## wurtzite ZnO (P63mc), Cu on Zn's site next to S on O's site, charge +2, C1 symmetry, atom: the defect's S, with 1 O, 1 Cu and 2 Zn as neighbours
r²SCAN results
on-site force constant (stiffest axis, with all other atoms held): 21.2 eV/Å²
on-site force constant (middle axis, with all other atoms held): 15.5 eV/Å²
on-site force constant (softest axis, with all other atoms held): 10.5 eV/Å²